{"formula": "Na16Tl4GeTe12", "sg": "I23", "xc": "Meep, on r2SCAN with the gap of HSE06", "ER of the wire-grid polarizer (WGP) at 248 nm [dB]": 40.5, "wire-grid transmittance T at λ = 248 nm [%]": 43}
{"formula": "Zr5Ta2Nb5O5N15", "sg": "Cm", "xc": "Meep, on r2SCAN with the gap of HSE06", "ER of the wire-grid polarizer (WGP) at 248 nm [dB]": 61.6, "wire-grid transmittance T at λ = 248 nm [%]": 41}
{"formula": "pyrochlore bismuth iridate", "case": "gap: HSE06, wavelength: 248, period: 100, width: 30, height: 150", "xc": "Meep, on r2SCAN", "ER of the wire-grid polarizer (WGP) at 248 nm [dB]": 44.2, "wire-grid transmittance T at λ = 248 nm [%]": 42}
{"formula": "TiTa4N6", "sg": "P6322", "case": "gap: HSE06, wavelength: 248, period: 100, width: 30, height: 180", "xc": "Meep, on r2SCAN", "ER of the wire-grid polarizer (WGP) at 248 nm [dB]": 58.9, "wire-grid transmittance T at λ = 248 nm [%]": 34}